First-principles data

With dielectric-dependent PBE0, we obtain for NbYO4 in contact with GaN (remark: a learned potential made the glass) a computed Eg of the dielectric of 5.45 eV.
Calculations on SixHf1−xO2 (x = 0.7) in contact with GaN with dielectric-dependent PBE0 (remark: a learned potential made the glass) yield a computed Eg of the dielectric of 8.45 eV.
Calculations on Si0.7Y0.3O1.85 in contact with 4H-SiC with dielectric-dependent PBE0 (remark: a learned potential made the glass) yield a computed Eg of the dielectric of 7.81 eV.
Calculations on amorphous Al2Sn2O7 on GaN with dielectric-dependent PBE0 (remark: a learned potential made the glass) yield a computed Eg of the dielectric of 4.34 eV.
With dielectric-dependent PBE0, we obtain for Zr0.7Be0.3O1.7 in contact with 4H-SiC (remark: a learned potential made the glass) a computed Eg of the dielectric of 5.86 eV.
With dielectric-dependent PBE0, we obtain for Si0.8Zn0.2O1.8 in contact with GaN (remark: a learned potential made the glass) a computed Eg of the dielectric of 8.28 eV.
With dielectric-dependent PBE0, we obtain for HfO2 in contact with GaN (remark: a learned potential made the glass) a computed Eg of the dielectric of 6.24 eV.
Calculations on amorphous Al0.6Si0.4O0.38N0.88 on GaN with dielectric-dependent PBE0 (remark: a learned potential made the glass) yield a computed Eg of the dielectric of 4.97 eV.